Computed values

r2SCAN+rVV10 gives SiH2I2 adsorbed on methylated a-SiO₂ (SiOCH model) with 2.8 Si-CH₃ and 1.4 OH per nm² (supercell area of 1.45 nm²) (remark: not checked against measurements; one patch of a glass that a learned potential made; the slab may have a lower form) a molecular adsorption energy (negative if bound) of -0.56 eV.

optB88-vdW//r2SCAN+rVV10 predicts that tricarbonyl(2,3-dimethylbutadiene)ruthenium adsorbed on (0001)-oriented Ru with a (2×2) superstructure of hcp-bound O (one O per four surface Ru atoms) (supercell area of 1.01 nm²) (remark: not checked against measurements) has a molecular adsorption energy (negative if bound) of -2.82 eV.